Simulation summary

When the O atom (of those within 4 Å) whose 1s level changes most at an O vacancy (charge +2) in amorphous In-Ga-Zn oxide (In:Ga:Zn = 1:3:2) is calculated with LAK on r²SCAN geometries (remark: such values missed their lab check; a learned potential made the glass; some sites include a lasting rearrangement of the glass), the absolute value of C_Q(¹⁷O), averaged over the 5 sites with 1 In + 2 Ga coordination is 5.54 MHz, the size of the quadrupole coupling C_Q of ¹⁷O, mean over the 6 sites where it's bonded to 1 In, 2 Ga and 1 Zn is 2.55 MHz, the size of the quadrupole coupling C_Q of ¹⁷O, mean over the 3 sites where it's bonded to 1 In, 1 Ga and 1 Zn is 5.17 MHz and the size of the quadrupole coupling C_Q of ¹⁷O, mean over the 3 sites where it's bonded to 1 In, 1 Ga and 2 Zn is 2.91 MHz.
When a hydroxyl's O at interstitial H (charge -1; with two electrons trapped on metals) in amorphous In-Ga-Zn-O (In:Ga:Zn = 4:2:3) is calculated with LAK on r²SCAN geometries (remark: such values missed their lab check; a learned potential made the glass; most sites may ionize in a larger cell; some sites include a lasting rearrangement of the glass; most sites are probably less stable than at charge +1), the mean abs(C_Q) of ¹⁷O over 24 sites is 5.52 MHz, the smallest absolute ¹⁷O quadrupole coupling constant C_Q among 24 sites is 2.81 MHz, the maximum magnitude of the ¹⁷O quadrupolar coupling constant C_Q over 24 sites is 6.89 MHz and the variability (1 SD) in the magnitude of the ¹⁷O QCC (C_Q) across 24 sites is 0.99 MHz.
When a hydroxyl's O at interstitial H (charge -1; with two electrons trapped on metals) in amorphous In-Ga-Zn-O (In:Ga:Zn = 2:1:2) is calculated with HSE06 on r²SCAN geometries (remark: such values missed their lab check; a learned potential made the glass; most sites may ionize in a larger cell; some sites aren't minima in HSE06; most sites include a lasting rearrangement of the glass; most sites are probably less stable than at charge +1), the mean abs(C_Q) of ¹⁷O over 30 sites is 5.39 MHz, the smallest absolute ¹⁷O quadrupole coupling constant C_Q among 30 sites is 3.22 MHz, the maximum magnitude of the ¹⁷O quadrupolar coupling constant C_Q over 30 sites is 7.17 MHz, the variability (1 SD) in the magnitude of the ¹⁷O QCC (C_Q) across 30 sites is 1.07 MHz, the ⟨abs(C_Q)⟩ of ¹⁷O over 3 sites bonded to 2 In is 6.29 MHz and the absolute value of C_Q(¹⁷O), averaged over the 3 sites with 2 In + 1 Ga coordination is 4.34 MHz.
When the O atom (of those within 4 Å) whose 1s level changes most at an O vacancy (charge +2) in amorphous In-Ga-Zn-O (In:Ga:Zn = 1:1:4) is calculated with HSE06 on r²SCAN geometries (remark: such values missed their lab check; a learned potential made the glass; some sites include a lasting rearrangement of the glass), the mean abs(C_Q) of ¹⁷O over 24 sites is 3.21 MHz, the smallest absolute ¹⁷O quadrupole coupling constant C_Q among 24 sites is 1.02 MHz, the maximum magnitude of the ¹⁷O quadrupolar coupling constant C_Q over 24 sites is 5.96 MHz, the variability (1 SD) in the magnitude of the ¹⁷O QCC (C_Q) across 24 sites is 1.52 MHz, the absolute value of C_Q(¹⁷O), averaged over the 4 sites with 1 Ga + 3 Zn coordination is 2.79 MHz and the size of the quadrupole coupling C_Q of ¹⁷O, mean over the 5 sites where it's bonded to 1 In, 1 Ga and 1 Zn is 5.06 MHz.
When a hydroxyl's O at interstitial H (charge +1) in amorphous GaZnO_x (Ga/Zn = 1/5) is calculated with LAK on r²SCAN geometries (remark: such values missed their lab check; a learned potential made the glass; some sites include a lasting rearrangement of the glass), the mean abs(C_Q) of ¹⁷O over 28 sites is 5.67 MHz, the smallest absolute ¹⁷O quadrupole coupling constant C_Q among 28 sites is 4.05 MHz, the maximum magnitude of the ¹⁷O quadrupolar coupling constant C_Q over 28 sites is 7.03 MHz, the variability (1 SD) in the magnitude of the ¹⁷O QCC (C_Q) across 28 sites is 1.00 MHz, the absolute value of C_Q(¹⁷O), averaged over the 5 sites with 1 Ga + 2 Zn coordination is 5.54 MHz and the ⟨abs(C_Q)⟩ of ¹⁷O over 19 sites bonded to 3 Zn is 5.64 MHz.